DFT results

surface reaction CH2CHCH* + O* ⟶ CHCHCH* + OH* on the Mo(110) slab by optB88-vdW//rev-vdW-DF2 (remark: the same calculation in rev-vdW-DF2 missed its lab check) => barrier height from the separately adsorbed reactants 1.36 eV
reaction Ru(dmbd)* + O* → Ru(CH3C(CH)C(CH2)CH3)* + OH* on Ru(10-15), dmbd: 2,3-dimethylbutadiene by r²SCAN+rVV10//rev-vdW-DF2 (remark: the same calculation in rev-vdW-DF2 missed its lab check) => barrier height from the separately adsorbed reactants 1.63 eV